When layered hexagonal (held flat) GaN with Ca on 8.33% of the cation sites and Hf on 8.33% of the cation sites (clamped to the wurtzite phase's (0001) plane at -2% biaxial strain, one quasi-random Ga40Ca4Hf4N48 cell) is calculated with HSE06 on r²SCAN+rVV10 geometries (remark: not checked against measurements), the ΔE vs. wurtzite film is 542.3 meV per formula unit. When GaN, layered hexagonal, buckling suppressed by constraint, cation-site dopants Zn (16.7%) and Hf (16.7%) (Ga32Zn8Hf8N48 SQS supercell, one configuration, coherent with wurtzite (0001) at 0% biaxial strain) is calculated with r²SCAN+rVV10 (remark: not checked against measurements), the ΔE vs. wurtzite film is 373.6 meV per formula unit. When AlN, layered hexagonal, buckling suppressed by constraint, cation-site dopants Mg (16.7%) and Ti (16.7%) (Al32Mg8Ti8N48 SQS supercell, one configuration, coherent with wurtzite (0001) at +1% biaxial strain) is calculated with r²SCAN+rVV10 (remark: not checked against measurements), the ΔE vs. wurtzite film is 185.0 meV per formula unit. We ran r²SCAN+rVV10 on GaN, layered hexagonal, buckling suppressed by constraint, cation-site dopants Mg (16.7%) and Si (16.7%) (Ga32Mg8Si8N48 SQS supercell, one configuration, coherent with wurtzite (0001) at +2% biaxial strain) (remark: not checked against measurements) and found that its ΔE vs. wurtzite film is 431.5 meV per formula unit. When AlN, layered hexagonal, buckling suppressed by constraint, cation-site dopants Mg (8.33%) and Si (8.33%) (Al40Mg4Si4N48 SQS supercell, one configuration, coherent with wurtzite (0001) at +1% biaxial strain) is calculated with LDA (remark: not checked against measurements), the ΔE vs. wurtzite film is 312.3 meV per formula unit. We ran PBEsol on layered hexagonal (held flat) ZnO with Ca on 25% of the cation sites (clamped to the wurtzite phase's (0001) plane at 0% biaxial strain, one quasi-random Zn36Ca12O48 cell) (remark: not checked against measurements) and found that its ΔE vs. wurtzite film is 165.8 meV per formula unit. When ZnO:Be (8.33 cat%), layered hexagonal structure with the layers fixed flat (Zn44Be4O48 SQS supercell, one configuration, coherent with wurtzite (0001) at -2% biaxial strain) is calculated with r2SCAN (remark: not checked against measurements), the ΔE vs. wurtzite film is 316.4 meV per formula unit. We ran HSE06 on r²SCAN+rVV10 geometries on AlN, layered hexagonal, buckling suppressed by constraint, cation-site dopants Mg (8.33%) and Zr (8.33%) (Al40Mg4Zr4N48 SQS supercell, one configuration, coherent with wurtzite (0001) at +1% biaxial strain) (remark: not checked against measurements) and found that its ΔE vs. wurtzite film is 251.7 meV per formula unit. We ran HSE06 on r²SCAN+rVV10 geometries on AlN, layered hexagonal, buckling suppressed by constraint, cation-site dopants Zn (8.33%) and Hf (8.33%) (Al40Zn4Hf4N48 SQS supercell, one configuration, coherent with wurtzite (0001) at +1% biaxial strain) (remark: not checked against measurements) and found that its ΔE vs. wurtzite film is 291.9 meV per formula unit. We ran r²SCAN+rVV10 on GaN, layered hexagonal, buckling suppressed by constraint, cation-site dopants Zn (16.7%) and Si (16.7%) (Ga32Zn8Si8N48 SQS supercell, one configuration, coherent with wurtzite (0001) at +2% biaxial strain) (remark: not checked against measurements) and found that its ΔE vs. wurtzite film is 479.5 meV per formula unit. We ran r2SCAN on held-flat layered hexagonal Al0.75Sc0.25N with O on the anion sublattice (6.25% of sites) and compensating vacancies on the cation sublattice (2.08% of sites) (Al35Sc12N45O3 SQS supercell, one configuration, coherent with wurtzite (0001) at +1% biaxial strain) (remark: not checked against measurements) and found that its ΔE vs. wurtzite film is 229.3 meV per formula unit. We ran PBEsol on layered hexagonal (held flat) GaN with Mg on 8.33% of the cation sites and Hf on 8.33% of the cation sites (clamped to the wurtzite phase's (0001) plane at 0% biaxial strain, one quasi-random Ga40Mg4Hf4N48 cell) (remark: not checked against measurements) and found that its ΔE vs. wurtzite film is 417.6 meV per formula unit. We ran PBEsol on ZnO:Cd (8.33 cat%), layered hexagonal structure with the layers fixed flat (Zn44Cd4O48 SQS supercell, one configuration, coherent with wurtzite (0001) at -1% biaxial strain) (remark: not checked against measurements) and found that its ΔE vs. wurtzite film is 287.2 meV per formula unit. When AlN, layered hexagonal, buckling suppressed by constraint, cation-site dopants Zn (16.7%) and Hf (16.7%) (Al32Zn8Hf8N48 SQS supercell, one configuration, coherent with wurtzite (0001) at -1% biaxial strain) is calculated with PBEsol (remark: not checked against measurements), the ΔE vs. wurtzite film is 349.3 meV per formula unit. We ran r²SCAN+rVV10 on ZnO:Cd (25 cat%), layered hexagonal structure with the layers fixed flat (Zn36Cd12O48 SQS supercell, one configuration, coherent with wurtzite (0001) at +1% biaxial strain) (remark: not checked against measurements) and found that its ΔE vs. wurtzite film is 177.7 meV per formula unit. When layered hexagonal (held flat) GaN with Ca on 16.7% of the cation sites and Zr on 16.7% of the cation sites (clamped to the wurtzite phase's (0001) plane at 0% biaxial strain, one quasi-random Ga32Ca8Zr8N48 cell) is calculated with LDA (remark: not checked against measurements), the ΔE vs. wurtzite film is 309.4 meV per formula unit.